Calculated properties

| compound | symmetry | system | method | result |
|---|---|---|---|---|
| AgAuPbO2 | C2/c | - | HSE06 | calculated VBM–CBM gap 1.67 eV |
| Pb4Zn2Se5Te | P-3m1 | - | HSE06 | lowest optical phonon frequency at Γ (imaginary shown as negative) -58.68 cm-1 |
| NaLi3Au4Br8 | R-3m | +2.4% biaxial strain in the (0001) plane | HSE06 | lattice parameter a 8.633 Å; lattice constant c 22.72 Å; D_calc 4.997 g/cm3; ⟨dNN⟩ 2.515 Å; d_min(Li–first shell) 2.792 Å; longest Li–neighbour distance in the first coordination sphere 2.849 Å |
| GeCu2O4 | C2/c | -0.5% equibiaxial strain in (110) | HSE06 | lattice parameter a 5.563 Å; lattice constant c 9.837 Å; D_calc 5.755 g/cm3; ⟨dNN⟩ 1.814 Å; d_min(Cu–first shell) 1.936 Å; longest Cu–neighbour distance in the first coordination sphere 1.946 Å |